{"compound": "Ga4SeS2Te3", "space_group": "Cm", "method": "DFT-LDA", "remark": "doubtful: it includes the strain energy of another functional's geometry", "enthalpy of formation [eV atom⁻¹]": -0.24}